Simulation summary

A sheet of AsPSe₂Te was studied in hybrid DFT (HSE06) (remark: doubtful: the step to a band edge, which was taken from another method's bands, may not hold here), where its theoretical smallest direct gap equals 0.713 eV.
KLaO₆Zr₂ (P4/mmm) (at 2.5 GPa) was studied in DFT (PBE), where its theoretical smallest direct gap equals 3.274 eV.
Within HSE06@PBE, ordered Ba₀.₅Ca₀.₅H₂ (Pmn2₁) is found to have a theoretical smallest direct gap of 4.210 eV.
Within DFT (PBE), La₂O₇TaY (Cmmm) is found to have a theoretical smallest direct gap of 3.391 eV.
Br₂HLiMg (P2/m) was studied in PBEsol0, where its theoretical smallest direct gap equals 5.925 eV.
zinc-blende AlAs (F4̄3m) (at 4 GPa) was studied in GW (G₀W₀@LDA), where its theoretical smallest direct gap equals 2.783 eV. When AlAs (F-43m) at ambient pressure is measured, the smallest direct gap is 3.13 eV.
argutite (GeO₂) (+1.5% uniaxial strain along [110], other dimensions held) was studied in TASK, where its theoretical smallest direct gap equals 2.410 eV. Experiment gives unstrained GeO2 (rutile, P42/mnm) a band gap of 4.6 eV.
Within DFT (PBEsol), delafossite CuInO₂ (+1% biaxial strain in the (10-10) plane) is found to have a theoretical smallest direct gap of 0.607 eV.
2H-AgGaO2 (P63/mmc) (-3.6% biaxial strain in the (0001) plane, other dimensions held) was studied in GW (G₀W₀@PBE), where its theoretical smallest direct gap equals 2.950 eV. Experiment gives unstrained AgGaO2 (β, cristobalite structure, Pna21) a band gap of 2.18 eV.
CsH₂O₄P (P2₁) was studied in PBE+D3, where its theoretical smallest direct gap equals 5.217 eV.
Within DFT-LDA, a sheet of HgS₂SbSe (+1.6% biaxial strain in its plane) is found to have a theoretical smallest direct gap of 1.018 eV.
GeHf₂O₈Si (I4̄) was studied in HSE06@PBE, where its theoretical smallest direct gap equals 6.753 eV.
Within DFT (PBE), O₆PbSc₂Sn (R3) (+6.75% shear strain between [1-100] and [11-20]) is found to have a theoretical smallest direct gap of 2.329 eV.
GeO₈Si₂Sn (P2/m) was studied in DFT (PBE), where its theoretical smallest direct gap equals 2.122 eV.
Within GW (G₀W₀@PBE), AlO₃Y (R3m) is found to have a theoretical smallest direct gap of 5.457 eV.
Mg6SeTe5 (Cmmm) (+1.6% biaxial strain in the (001) plane) was studied in SCAN, where its theoretical smallest direct gap equals 0.931 eV.